At the r2SCAN+rVV10 level, the reaction O-H* + Mg(EtCp)2 → O-Mg(EtCp)* + EtCpH (first ligand exchange) on (101) surface of α-cristobalite SiO2 with 4.9 Q³ silanols per nm² (1.63 nm² cell) shows a length of the new Mg-O bond in the product of 1.85 Å.
At the HSE06 on r2SCAN geometries level, an O atom (bonded to 4 Zn; 2.86 Å from the defect) at an O vacancy holding one H (charge -1; as H on metal; the missing O was bonded to 1 In and 2 Zn; nearest metals Zn at 1.6 Å, Zn at 1.8 Å, In at 1.8 Å, Zn at 2.8 Å and In at 2.9 Å) in amorphous InGaZnO_x (In/Ga/Zn molar ratio 1/1/4) (remark: such values missed their lab check; a learned potential made the glass; metals trap two of the electrons, and in HSE06 such forms are almost never as stable as charge +1) shows a quadrupole coupling C_Q of ¹⁷O of -3.01 MHz.
At the ωB97M-V/SMD//B3LYP-D4 level, F⁻ attack on a SiF3-OSiH3 cluster representing SiO2 with Si–O bond rupture in aqueous medium (4 further explicit waters, etchant at 1 mol/L, associative path) (remark: this method missed its lab check) shows a Gibbs energy of the first intermediate relative to the separated reactants (adduct, 25 °C) of -32.9 kJ/mol, a Gibbs energy of the second transition state relative to the separated reactants (Si-O forms, 25 °C) of -17.1 kJ/mol, a Gibbs energy of the second intermediate relative to the separated reactants (adduct, 25 °C) of -33.1 kJ/mol, a Gibbs energy of the third intermediate relative to the separated reactants (adduct, 25 °C) of 0.8 kJ/mol, a Gibbs energy of the fourth intermediate relative to the separated reactants (adduct, 25 °C) of -14.8 kJ/mol and a Gibbs energy of the fifth transition state relative to the separated reactants (Si-O breaks, 25 °C) of -10.4 kJ/mol.
At the r2SCAN+rVV10 level, the reaction Ti* + F* + HI(g) → TiI* + HF(g) at a top Ti atom (originally bonded to 4 O and 2 F) on fluorinated anatase TiO2(101) surface bearing 10.3 F per nm² (1.16 nm² cell) (remark: not checked against measurements) shows a reaction energy of the ligand's uptake of 0.20 eV.
According to r2SCAN, planar-constrained hexagonal h-AlN with 8.33% of the cations replaced by Mg and 8.33% by Zr (clamped to the wurtzite phase's (0001) plane at -1% biaxial strain, one quasi-random Al40Mg4Zr4N48 cell) (remark: not checked against measurements) has an energy relative to the wurtzite film of 398.8 meV per formula unit.
According to r2SCAN on r2SCAN+rVV10 geometries, a surface In atom (bonded to 3 P, and to F of the adsorbate; 0.3 Å below the adsorbate-free surface's top heavy atom) beside reacted ClF3 (split into Cl (on In and P), 2 × F (on In) and F (on P)) on InP(110) (clean surface) (coverage 0.68 per nm²) (remark: other products may be lower) has a Bader charge of In (ground state) of 1.06 e and a Bader charge of In (with the core hole, counting its charge) of 1.23 e.
According to ωB97X-D3(BJ), the product complex of the gas-phase ligand exchange Sn(CH3)Cl3 + Al(CH3)3 → Sn(CH3)2Cl2 + Al(CH3)2Cl (singlet) has a Al-Cl distance (bond that the reaction forms) of 2.20 Å and a Al-Cl Mayer bond order (bond that the reaction forms) of 0.82.
According to HSE06 on r2SCAN geometries, an O atom (bonded to 4 In; 3.20 Å from the defect) at an O vacancy holding two H (charge +2; as one H on metal and a hydroxyl; the missing O was bonded to 2 In and 1 Ga; nearest metals In at 2.0 Å, In at 2.1 Å, Ga at 2.8 Å, Ga at 3.0 Å and Ga at 3.4 Å) in amorphous InGaZnO_x (In/Ga/Zn molar ratio 3/2/1) (remark: such values missed their lab check; a learned potential made the glass; the sign means little, as η is near 1) has a quadrupole coupling C_Q of ¹⁷O of 1.18 MHz.
At the LAK on r2SCAN geometries level, an In atom (bonded to 6 O; 3.37 Å from the defect) at an O vacancy (charge +2; the missing O was bonded to 3 In; nearest metals In at 2.0 Å, In at 2.0 Å, In at 2.2 Å, In at 3.4 Å and In at 3.4 Å) in amorphous In-Zn oxide (In:Zn = 2:1) (remark: such values missed their lab check, which had only other elements; a learned potential made the glass) shows a quadrupole coupling C_Q of ¹¹⁵In of 243 MHz.
At the DD-PBE0 on HSE06 geometries level, a V_{O}-Si_{Zr} pair in baddeleyite (zirconium(IV) oxide) (charge -1, spin 1/2, on the O site with 3 Zr at a mean 2.09 Å, about C1 symmetry, nucleus: O with 1 Si at 1.69 Å and 2 Zr at 2.10 to 2.22 Å, 1.69 Å from the atom with the most spin) shows an isotropic ¹⁷O hyperfine coupling a of -26.8 MHz, an axial ¹⁷O hyperfine coupling b (A∥ = a + 2b) of -6.08 MHz, a quadrupole coupling eQVzz/h of ¹⁷O of -2.92 MHz and a net spin on the atom (in its Voronoi cell) of 0.039 electrons.
At the r2SCAN+rVV10 level, the band of the antisymmetric N-H stretch of weakly hydrogen-bonded NH2 bonded to Si (2 modes per cell) at the reacting site after the step N-H* + HfBr4 → N-HfBr3* + HBr on β-Si3N4(0001) with 6.0 NH2 and 6.0 NH per nm² (1.5 nm² cell) (remark: such values missed their lab check in r2SCAN+rVV10; the product may have lower forms; rough for a hydrogen-bonded group) shows an anharmonic wavenumber (Morse estimate) of 3416 cm-1.
According to rev-vdW-DF2//r2SCAN+rVV10, the etch step (*Ge)2(*GeCl)SiCl + Cl(g) → (*Ge)(*GeCl)SiCl2 + *Ge• (Cl• breaking the Si-Ge back bond, from the Si side; Ge in place of three of the site's Si neighbours) on (2×1)-reconstructed Si(100) carrying one Cl on every dimer atom (1.18 nm² cell) (remark: r2SCAN+rVV10 missed its lab check on barriers; its electronic state is in doubt; semilocal DFT tends to lower or remove radicals' barriers; the saddle covers only part of the step; the saddle may be that of another motion; without the halogen atom's spin-orbit coupling) has a transition-state energy (relative to the separated reactants) of -1.29 eV.
At the optB88-vdW//rev-vdW-DF2 level, the elementary step CHCHCHC* → C2H2* + CHC* over Si/Ti-terminated C54-TiSi2(131) with lattice axes ordered a < b < c (remark: the same calculation in rev-vdW-DF2 missed its lab check) shows an activation barrier from the adsorbed reactant of 1.85 eV.
According to r2SCAN on r2SCAN+rVV10 geometries, a C atom (bonded to H and 2 O) of intact adsorbed HCOOH on chlorine-terminated monoclinic HfO2(-111) (2.3 terminal Cl/nm², 6.9 bridging Cl/nm²) (coverage 0.76 per nm²) has a Bader charge of C (ground state) of 1.68 e.
At the HSE06 level, an interface-adjacent O vacancy for o-HfO2(100) on a-SiO2 (5.7 Å into the orthorhombic HfO2 from interface 2, at a site bonded to 3 Hf) (remark: one site in one model) shows a net spin moment (charge state -1) of 1 μB, a shortest distance across the vacancy, Hf-Hf (charge state -1) of 3.33 Å and a largest Hirshfeld spin of one atom, on Hf (charge state -1) of 0.19 μB.
According to RPBE at r2SCAN's lattice, P on N's site next to a vacancy of N in wurtzite GaN (space group P63mc) (charge +3, Cs symmetry, local vibrational mode: the 2nd highest of 3, in a phonon gap) (remark: its lab check passed, but had no case like this) has a harmonic wavenumber of 420 cm-1.
According to HSE06 on r2SCAN geometries, Na_Zn at the Te core of the 30° Shockley partial dislocation in ZnTe (zinc telluride) (space group F-43m, cubic) (Burgers vector 1/6⟨112⟩, line along ⟨110⟩, glide plane (111), lowest core structure found, one defect per 17.3 Å of line) (remark: not checked against measurements) has a most stable charge state (at the core, Fermi level at mid-gap) of 1 e and a most stable charge state (in the bulk, Fermi level at mid-gap) of -1 e.
At the LDA + Kubo-Greenwood on PBEsol geometries level, randomly placed Al vacancies in Ni3Al (space group Pm-3m) (12.0 per 100 lattice sites, or 48% of the Al sites, begun with parallel moments, atoms at rest, averaged over directions, two spin channels in parallel) (remark: over 15% unsure, as the sampled cells differ; spin mixing could raise it; any ferromagnetism of this host is weak, and may not be real; the lattice partly rebuilt itself on relaxing; a cell changed shape, which a film might not allow) shows a residual resistivity of 49.5 μΩ cm and a residual resistivity per defect concentration of 4.1 μΩ cm per % of sites.
According to r2SCAN, an O atom (bonded to 2 In and 1 Ga; 2.76 Å from the defect) at an O vacancy holding one H (charge -1; as H on metal; the missing O was bonded to 3 Ga; nearest metals Ga at 1.7 Å, Ga at 1.8 Å, Ga at 2.2 Å, In at 3.2 Å and Ga at 3.4 Å) in amorphous ternary oxide containing indium and gallium in a mole ratio of 1 to 5 (remark: such values missed their lab check; a learned potential made the glass; metals trap two of the electrons, and in HSE06 such forms are almost never as stable as charge +1) has a quadrupole coupling C_Q of ¹⁷O of 5.15 MHz and a field-gradient asymmetry η of 0.51.
According to r2SCAN with semicore states, an O atom (bonded to 4 In at 2.06 to 2.44 Å) in amorphous form of In2O3 (defect-free, quenched sample 6) (remark: such values missed their lab check; a learned potential made the glass) has a quadrupole coupling C_Q of ¹⁷O of -2.33 MHz.
According to LAK on r2SCAN geometries, an In atom (bonded to 5 O; to 6 O without the defect; 2.57 Å from the defect) at an O vacancy (charge +2; the missing O was bonded to 1 In and 2 Ga; nearest metals Ga at 2.0 Å, In at 2.6 Å, Zn at 2.8 Å, Ga at 2.8 Å and Ga at 3.2 Å) in amorphous InGaZnO4 of low density (5.24 g/cm³) (remark: such values missed their lab check, which had only other elements; a learned potential made the glass; includes a lasting rearrangement of the glass) has a quadrupole coupling C_Q of ¹¹⁵In of 157 MHz.
According to LDA on PBEsol geometries, randomly distributed substitutional Ag on Ni sites in NiSi (nickel monosilicide) (space group Pnma, orthorhombic) (6.2 per 100 lattice sites, or 12% of the Ni sites) has a density of states at the Fermi level of 0.31 states/(eV atom).
According to transition-state theory with Eckart tunneling on ωB97M-V//ωB97X-D3(BJ), the gas-phase silylation reaction W(CH3)6 + Si2H6 → W(SiH3)(CH3)5 + SiH3CH3 (remark: not checked against measurements; part of the path wasn't followed, so the barrier may be higher) has a log10 of the reaction probability per collision (100 °C, high-pressure limit) of -24.8, a log10 of the reaction probability per collision (200 °C, high-pressure limit) of -21.3, a log10 of the reaction probability per collision (300 °C, high-pressure limit) of -18.9 and a log10 of the reaction probability per collision (400 °C, high-pressure limit) of -17.3.
According to PBEsol, the Rh(111)/Si-terminated 3C-SiC(111) coincidence interface containing Ta (one solute atom per 0.75 nm², matched at 4:3 surface cells, rotated by 30°, SiC strained by 0.7% and 0.7%) (remark: not checked against measurements; an idealized interface, with no sites tried inside the SiC) has a segregation energy from a substitutional site in bulk Rh (negative if bound) (most stable site) of -0.13 eV.